## RbSc$_2$InS$_4$ (P$\bar{6}$m2)
r2SCAN results
Sc–S nearest-neighbor distance: 2.61 Å
In–S nearest-neighbor distance: 3.16 Å
Rb–S nearest-neighbor distance: 3.26 Å

## Tl$_2$PbHfS$_4$ (C2/c)
r2SCAN+rVV10 results
average net Bader charge per Tl atom: 0.61 e
average net Bader charge per Pb atom: 1.08 e
average net Bader charge per Hf atom: 2.23 e
average net Bader charge per S atom: -1.13 e

## Pr$_2$Cu$_2$O$_5$ (Pbam)
r2SCAN+U results
enthalpy of formation: -2.38 eV/atom

## YMgPd$_5$As$_2$ (P4/mmm)
r2SCAN results
electric field gradient V$_{zz}$ at As: 14.9 ×10²¹ V/m²
η of the EFG at As: 0.00
unsigned quadrupole coupling constant (QCC) of As: 112 MHz
highest zero-field quadrupole resonance frequency of the As nuclei: 55.9 MHz

## PtN$_2$S$_2$ (C2/m)
r2SCAN+rVV10 results
remark: elastically unstable
44 component of the elastic stiffness tensor in Voigt notation: -0.7 GPa
55 component of the elastic stiffness tensor in Voigt notation: 5.3 GPa
66 component of the elastic stiffness tensor in Voigt notation: 37.2 GPa
15 component of the elastic stiffness tensor in Voigt notation: 1.2 GPa
25 component of the elastic stiffness tensor in Voigt notation: -1.2 GPa
35 component of the elastic stiffness tensor in Voigt notation: -0.1 GPa

## Li3Tb2DyS6 (C2/m)
r2SCAN shifted to the HSE06 gap results
remark: 4f levels left out
direct-transition absorption onset at α = 1 × 10⁴ cm⁻¹: 3.81 eV
theoretical absorption edge offset above E$_g$: 1.00 eV
direct-transition absorption onset at α = 10 × 10⁴ cm⁻¹: 3.88 eV
α$_{direct}$ at λ = 589 nm: 0.00 per μm
photovoltaic efficiency limit of a 0.5 μm film from direct optical transitions: 0.2 %

## Ca$_3$Fe$_2$TiO$_8$ (P2$_1$)
r2SCAN+U results
energy above hull (E$_{hull}$): 9 meV atom⁻¹
density: 4.02 g/cc

## LaMgH$_5$ (Cmcm)
r2SCAN results
cell volume per atom: 9.9 Å^3/atom

## Ba$_3$Pd$_7$Cu$_2$ (R$\bar{3}$m)
r2SCAN results
11 component of the elastic stiffness tensor in Voigt notation: 139 GPa
12 component of the elastic stiffness tensor in Voigt notation: 73.9 GPa
13 component of the elastic stiffness tensor in Voigt notation: 60.6 GPa
33 component of the elastic stiffness tensor in Voigt notation: 145 GPa
44 component of the elastic stiffness tensor in Voigt notation: 30.4 GPa
14 component of the elastic stiffness tensor in Voigt notation: 8.3 GPa

## KAgMoBr6 (C2/c)
r2SCAN+U+rVV10 shifted to the HSE06 gap results
theoretical absorption edge offset above E$_g$: 0.11 eV
direct-transition absorption onset at α = 10 × 10⁴ cm⁻¹: 1.24 eV
α$_{direct}$ at λ = 589 nm: 10 per μm
photovoltaic efficiency limit of a 0.5 μm film from direct optical transitions: 18.3 %

## Ca$_8$Sb$_5$S (I$\bar{4}$)
r2SCAN+rVV10 results
cell volume per atom: 28.9 Å^3/atom

## AuSe3 (Pnma)
r2SCAN+rVV10 results
plasma frequency: 2.17 eV
square root of the mean-square Fermi velocity: 3.34 ×10⁵ m/s
λ × ρ$_0$: 41.3 ×10⁻¹⁶ Ω m²
ħω_p,min: 1.11 eV
plasma frequency along the direction where it is highest: 3.03 eV
product of resistivity and electron mean free path along the most favourable axis: 26.2 ×10⁻¹⁶ Ω m²

## CoPdPt$_2$O$_6$ (Cmmm)
r2SCAN+U results
hole effective mass along [001]: 0.51 m_e
effective mass of holes in the b direction: 13 m_e
hole effective mass along the a axis: 20 m_e

## Sc8TiGa2 (C2/m)
r2SCAN results
fractional change in magnetic moment per fractional change in volume: 1.39
bulk modulus of elasticity: 65.2 GPa

## G-phase Sc$_6$Ni$_{16}$Ge$_7$
r2SCAN results
Sc 3d projected DOS at the Fermi level (states/eV per Sc atom): 0.69
Ni 3d projected DOS at the Fermi level (states/eV per Ni atom): 0.65
Ge 4s projected DOS at the Fermi level (states/eV per Ge atom): 0.043
Ge 4p projected DOS at the Fermi level (states/eV per Ge atom): 0.33

## LaCo$_2$Al$_3$ (Cmcm)
r2SCAN results
theoretical band gap: 0.00 eV

## V$_3$Al (P2$_1$/m)
r2SCAN results
3d orbital population per V atom (occupied states): 4.0
occupied V 3d band center relative to the Fermi level: -1.59 eV
3p orbital population per Al atom (occupied states): 2.6
occupied Al 3p band center relative to the Fermi level: -3.11 eV

## Zn$_2$SiO$_4$ phase II
r2SCAN results
hole effective mass m$_h$* in the (001) plane: 4.3 m_e
hole effective mass along [001]: 8.9 m_e

## KOH·H$_2$O (P2$_1$/c)
r2SCAN results
band-gap shift per unit pressure: 187 meV/GPa
theoretical band gap volume deformation potential: -5.22 eV
theoretical change in the smallest direct energy gap per unit volumetric strain: -5.38 eV
bulk modulus of elasticity: 28.0 GPa

## BaNi$_2$Zn$_9$ (I4$_1$/amd)
r2SCAN results
density of states at the Fermi level: 0.56 per eV per atom

## HfBi (Pmmn)
r2SCAN+rVV10 results
incompressibility: 47 GPa

## Cs$_2$PrBiS$_4$ (P2/m)
r2SCAN+rVV10 results
enthalpy of formation: -1.53 eV/atom

## YZr$_2$ (Cmcm)
r2SCAN results
plasma frequency: 2.59 eV
square root of the mean-square Fermi velocity: 2.77 ×10⁵ m/s
λ × ρ$_0$: 23.0 ×10⁻¹⁶ Ω m²
ħω_p,min: 1.54 eV
plasma frequency along the direction where it is highest: 3.24 eV
product of resistivity and electron mean free path along the most favourable axis: 15.4 ×10⁻¹⁶ Ω m²

## CaWF$_5$ (C2/c)
r2SCAN+U shifted to the HSE06 gap results
long-wavelength refractive index: 1.52
high-frequency dielectric constant: 2.31
n at 589 nm: 1.53
optical anisotropy Δn in the long-wavelength limit: 0.014
birefringence at 589 nm: 0.016
Abbe coefficient: 55